Compound & Space group & Functional & Result \\
\hline
monoclinic TiFe$_6$Al$_5$ & C2/m, No. 12 & DFT (r2SCAN) & plasma energy ħω_p 1.85 eV; RMS Fermi velocity 1.68 ×10⁵ m/s; bulk resistivity × electron mean free path 27.6 ×10⁻¹⁶ Ω m²; lowest plasma frequency ω$_p$ 1.61 eV; largest intraband plasma frequency 1.97 eV; ρλ along the most favorable axis 22.4 ×10⁻¹⁶ Ω m² \\
cubic CaLaPd$_4$ & F$\bar{4}$3m, No. 216 & DFT (r2SCAN) & plasma energy ħω_p 3.60 eV; RMS Fermi velocity 3.84 ×10⁵ m/s; bulk resistivity × electron mean free path 15.8 ×10⁻¹⁶ Ω m² \\
Cr2Co3Ir3 & Pm & DFT (r2SCAN) & plasma energy ħω_p 3.83 eV; RMS Fermi velocity 3.38 ×10⁵ m/s; bulk resistivity × electron mean free path 12.5 ×10⁻¹⁶ Ω m²; lowest plasma frequency ω$_p$ 3.52 eV; largest intraband plasma frequency 4.10 eV; ρλ along the most favorable axis 10.1 ×10⁻¹⁶ Ω m² \\
orthorhombic TmOsB$_2$ & Pnma, No. 62 & DFT (r2SCAN) & plasma energy ħω_p 1.94 eV; RMS Fermi velocity 2.25 ×10⁵ m/s; bulk resistivity × electron mean free path 31.8 ×10⁻¹⁶ Ω m²; lowest plasma frequency ω$_p$ 1.77 eV; largest intraband plasma frequency 2.07 eV; ρλ along the most favorable axis 29.0 ×10⁻¹⁶ Ω m² \\
orthorhombic Ho$_3$Pt$_2$Ga$_9$ & Immm, No. 71 & DFT (r2SCAN) & plasma energy ħω_p 4.07 eV; RMS Fermi velocity 6.46 ×10⁵ m/s; bulk resistivity × electron mean free path 20.5 ×10⁻¹⁶ Ω m²; lowest plasma frequency ω$_p$ 2.86 eV; largest intraband plasma frequency 4.61 eV; ρλ along the most favorable axis 15.9 ×10⁻¹⁶ Ω m² \\
tetragonal HfTi$_4$Cu & P4/mmm, No. 123 & DFT (r2SCAN) & plasma energy ħω_p 3.28 eV; RMS Fermi velocity 2.78 ×10⁵ m/s; bulk resistivity × electron mean free path 13.8 ×10⁻¹⁶ Ω m²; lowest plasma frequency ω$_p$ 3.13 eV; largest intraband plasma frequency 3.35 eV; ρλ along the most favorable axis 12.7 ×10⁻¹⁶ Ω m² \\
cubic ScRhCuZn & F$\bar{4}$3m, No. 216 & DFT (r2SCAN) & plasma energy ħω_p 5.79 eV; RMS Fermi velocity 5.71 ×10⁵ m/s; bulk resistivity × electron mean free path 9.08 ×10⁻¹⁶ Ω m² \\
monoclinic Ca$_3$La$_2$Au$_2$ & C2/m, No. 12 & DFT (r2SCAN) & plasma energy ħω_p 1.80 eV; RMS Fermi velocity 2.38 ×10⁵ m/s; bulk resistivity × electron mean free path 40.0 ×10⁻¹⁶ Ω m²; lowest plasma frequency ω$_p$ 1.48 eV; largest intraband plasma frequency 2.27 eV; ρλ along the most favorable axis 26.8 ×10⁻¹⁶ Ω m² \\